| Formula | Symmetry | System | Method | Result | experiment |
|---|---|---|---|---|---|
| Sc2ZrZn3 | P4/mmm, #123 | - | r2SCAN | states at the Fermi level 0.64 per eV per atom | - |
| AgNi(SO4)2 | P-1, #2 | - | r²SCAN+U | energy of formation -1.27 eV/atom | - |
| Cu2MoO4(SeO3) | P2_1/c, #14 | - | r²SCAN+U+rVV10 | mean Bader basin volume (Cu) 9.9 Å³; mean Bader basin volume (Mo) 11.0 Å³; mean Bader basin volume (Se) 13.6 Å³; mean Bader basin volume (O) 14.6 Å³ | - |
| LaYAl | I4mm, #107 | - | r2SCAN | electrons per atom (filled shells, La 5d) 2.3; band centre from the Fermi level (filled shells, La 5d) -1.22 eV; electrons per atom (filled shells, La 4f) 0.1; band centre from the Fermi level (filled shells, La 4f) -0.76 eV; electrons per atom (filled shells, Y 4d) 2.0; band centre from the Fermi level (filled shells, Y 4d) -1.20 eV | - |
| YAgTeSe | P21 | - | r²SCAN+rVV10 | electron mass (at 4° from [10−1]) 0.50 m_e; electron mass (at 28° from the normal to the bc plane) 0.64 m_e; electron mass (along b) 0.65 m_e | - |
| Ca2B6O11 | P21/c | - | r²SCAN shifted to the HSE06 gap | refractive index at 589 nm (at 28° from c) 1.61; refractive index at 589 nm (at 50° from a) 1.66; refractive index at 589 nm (along b) 1.67 | - |
| C5H6MnN2O6 | P2_1/c, #14 | - | r²SCAN+U+rVV10 | electron density of states mass 12 m_e; effective density of conduction states at 300 K 1e+21 per cm³; distance to the next conduction band of its spin 0.00 eV; hole mass 13 m_e; hole density of states mass 9.2 m_e; effective density of valence states at 300 K 7e+20 per cm³ | - |
| CrNi | P4/mmm, #123 | - | r2SCAN | colour CIELAB (L*) 83; colour CIELAB (a*) -3; colour CIELAB (b*) -2; colour CIELAB (C*) 4 | - |
| La4Pt3Ag | Pmm2, #25 | - | r2SCAN | field gradient Vzz (Ag) 8.20 ×10²¹ V/m²; field gradient's asymmetry (Ag) 0.29 | - |
| K2Cr2TiTe6 | C2/m, #12 | - | r²SCAN+rVV10 | sizes of spin moments (with spin-orbit coupling, Cr) 3.15 μB; sizes of spin moments (with spin-orbit coupling, Ti) 0.27 μB; net spin moment (with spin-orbit coupling) 6.12 μB per formula unit | - |
| Pt2NiAl | P4/mmm, #123 | - | r2SCAN | site moments (Pt) 0.14 μB; site moments (Ni) 0.69 μB | - |
| VGa12Al6 | R-3, #148 | - | r2SCAN | unscreened plasma energy of free electrons 4.70 eV; lowest plasmon 14.48 eV; plasmonic quality −ε1/ε2 at 633 nm 0.48; sunlight absorbed by an opaque piece 25 %; daylight through a 10 nm film 10 %; width of hyperbolic range 0.00 eV | - |
| Hf2TeS6 | C2/m, #12 | - | r²SCAN+rVV10 | gap slope with pressure -131 meV/GPa; calculated gap slope with log volume 3.47 eV; calculated least direct gap slope with log volume 2.12 eV; hydrostatic bulk modulus 26.4 GPa | - |
| Cs5PtSb2 | R-3m, #166 | - | r²SCAN+rVV10 | electrons per atom (filled shells, Cs 5p) 5.9; band centre from the Fermi level (filled shells, Cs 5p) -10.20 eV; electrons per atom (filled shells, Pt 5d) 9.3; band centre from the Fermi level (filled shells, Pt 5d) -2.07 eV; electrons per atom (filled shells, Sb 5s) 1.8; band centre from the Fermi level (filled shells, Sb 5s) -8.29 eV | - |
| α-PbO2 | Pbcn | - | GW (G0W0@HSE06) | calculated band gap 0.37 eV | PbO2 (β, P42/mnm): optical gap = 1.7 eV |
| CaYAgZn | P4mm | - | r2SCAN | interband ε2 (0.5 eV) 108; interband ε2 (0.75 eV) 47; interband ε2 (1 eV) 35; interband ε2 (1.25 eV) 21; interband ε2 (1.5 eV) 11; interband ε2 (2 eV) 6.9 | - |
| Rb3AsO4 | Pnma | - | r2SCAN | volume 20.4 Å³/atom | - |
| La6GeP2S3 | C2/m, #12 | - | r²SCAN+rVV10 | plasma frequency 3.52 eV; rms Fermi velocity 6.51 ×10⁵ m/s; resistivity times mean free path 26.8 ×10⁻¹⁶ Ω m²; lowest plasma frequency 3.44 eV; highest plasma frequency 3.63 eV; resistivity times mean free path along best axis 25.9 ×10⁻¹⁶ Ω m² | - |
| Mg2PdPt | I4/mmm, #139 | - | r2SCAN | plasma frequency 6.90 eV; rms Fermi velocity 11.2 ×10⁵ m/s; resistivity times mean free path 12.2 ×10⁻¹⁶ Ω m²; lowest plasma frequency 6.33 eV; highest plasma frequency 7.91 eV; resistivity times mean free path along best axis 9.22 ×10⁻¹⁶ Ω m² | - |
| BiTi2Se6 | C2/m, #12 | - | r²SCAN+rVV10 | absorption of a small sphere in water (400 to 700 nm) 14 μm²/μm³; absorption of a small sphere in water (700 to 1350 nm) 4.9 μm²/μm³ | - |
| Ca3AsP | P2_1/c, #14 | - | r²SCAN+rVV10 | elastic constant (C11) 109 GPa; elastic constant (C12) 31.8 GPa; elastic constant (C13) 27.5 GPa; elastic constant (C22) 79.1 GPa; elastic constant (C23) 18.6 GPa; elastic constant (C33) 74.2 GPa | - |
| Zn2PtO4 | P4322 | - | r2SCAN | gap slope with pressure 15.5 meV/GPa; calculated gap slope with log volume -2.78 eV; calculated least direct gap slope with log volume -2.78 eV; hydrostatic bulk modulus 179 GPa | - |
| Sc2IrIn | P4/mmm, #123 | - | r2SCAN | shear modulus 53.7 GPa; Young's modulus 137 GPa; Poisson ratio 0.27; density 8.42 g/cm³; hydrostatic bulk modulus 99.6 GPa; universal anisotropy index 0.72 | - |
| NiRu2Pt2 | I4/mmm, #139 | - | r2SCAN | net moment 0.27 μB/atom | - |
| Ag2ZnInS4 | I-4, #82 | - | r2SCAN | reflectance (450 nm) 17 %; reflectance (550 nm) 12 %; reflectance (633 nm) 10 %; reflectance (650 nm) 9 % | - |
| Ca2HfVO6 | P21/c | - | r²SCAN+U shifted to the HSE06 gap | refractive index at 589 nm (nearly perpendicular to the bc plane) 2.19; refractive index at 589 nm (at 8° from c) 2.25; refractive index at 589 nm (along b) 2.26 | - |
| RaEuCuFeO5 | P4mm, #99 | - | r²SCAN+U | largest spin moment within a sphere 6.02 μB | - |
| Ca4As2Se | Fd-3m | - | r²SCAN+rVV10 | electron density of states mass 0.41 m_e; effective density of conduction states at 300 K 6.7e+18 per cm³; distance to the next conduction band 1.04 eV; hole mass 2.9 m_e; hole density of states mass 20 m_e; effective density of valence states at 300 K 2.3e+21 per cm³ | - |
| MoOF4 (molybdenum oxytetrafluoride) | P2_1/c, #14 | - | r²SCAN+rVV10 | gap slope with pressure -62.1 meV/GPa; calculated gap slope with log volume 1.04 eV; calculated least direct gap slope with log volume 0.92 eV; hydrostatic bulk modulus 16.8 GPa | - |
| Fe2PtGe | P4/mmm | - | r2SCAN | net moment 1.44 μB/atom | - |
| Sr2PdSb2 | C2/m, #12 | Mössbauer signal from 121Sb nuclei | r²SCAN+rVV10 | mean isomer shift against InSb 0.93 mm/s | - |
| Y2Se | P-3m1, #164 | - | r²SCAN+rVV10 | largest spin moment within a sphere 0.24 μB | - |